Computed values

Experiment gives MnAl (τ, P4/mmm) an ordered moment of 1.94 μB (for Mn). We ran SOGGA11 on MnAl [Pm-3m] and found that its net spin moment of the cell is 28.65 μB and its largest spin moment on one atom is 1.757 μB.
When a neutral Ba vacancy in BaMg3Ga2 [P-1] (36-atom cell) is calculated with AM05, the density of states within about 0.4 eV of the Fermi level is 0.501 states/eV per atom.
When MgScAu4Al2 [R-3m] is calculated with LAK, the density of states within about 0.4 eV of the Fermi level is 0.353 states/eV per atom.
We ran r2SCAN+SOC on a neutral vacancy on the Nb sublattice (site 2 of 2) in Hf2TaNb3C6 [P-3m1] (48-atom cell) and found that its density of states within about 0.4 eV of the Fermi level is 0.269 states/eV per atom.